Simulation summary

formula; space group; system; functional; remark; result
Ge2HfO8Si; Immm, orthorhombic; -; DFT-LDA; -; directionally averaged hole effective mass (harmonic mean) 1.557 m_0
AlB2GaP4; Cm, monoclinic; -; r2SCAN meta-GGA; -; directionally averaged hole effective mass (harmonic mean) 0.290 m_0
Al2AsGa4Sb5; C2, monoclinic; -; r2SCAN+D3(BJ)-ATM; -; directionally averaged hole effective mass (harmonic mean) 0.127 m_0
CsMgP3Zn3; Pmm2, orthorhombic; -; DFT (PBEsol); -; directionally averaged hole effective mass (harmonic mean) 0.365 m_0
Cr2MnO8; P-3, trigonal; isolated sheet, 1 layer; rVV10; doubtful; directionally averaged hole effective mass (harmonic mean) 5.446 m_0
Be3HgTe4; P-43m, cubic; -; LMBJ; -; directionally averaged hole effective mass (harmonic mean) 0.306 m_0
BaO2Pb; Pmc21, orthorhombic; -; rev-vdW-DF2; doubtful; directionally averaged hole effective mass (harmonic mean) 0.496 m_0
Cs3H3KNa2P3; R3, rhombohedral; -; r2SCAN meta-GGA; -; "directionally averaged hole effective mass (harmonic mean) 1.512 m_0; enthalpy of mixing ΔH_mix from the P3m1 end members CsNaPH and CsKPH 0.278 meV atom⁻¹"
HgMg2Se2Te; P3m1; -; HSE06 hybrid DFT; -; directionally averaged hole effective mass (harmonic mean) 0.264 m_0
CdKRbSi; Amm2, orthorhombic; -; r2SCAN meta-GGA; -; "directionally averaged hole effective mass (harmonic mean) 0.975 m_0; VRH shear modulus G 8.59 GPa; polycrystalline Young's modulus (Hill) 22.08 GPa; Poisson's ratio (Voigt–Reuss–Hill average) 0.285; longitudinal acoustic velocity (polycrystalline average) 3.017 km/s; polycrystalline shear wave velocity 1.653 km/s"
SrSiO3; R-3m; -; PBEsol+D3; -; directionally averaged hole effective mass (harmonic mean) 1.354 m_0
CdMgS3Zn; Imm2, orthorhombic; -; DFT-LDA; -; directionally averaged hole effective mass (harmonic mean) 0.431 m_0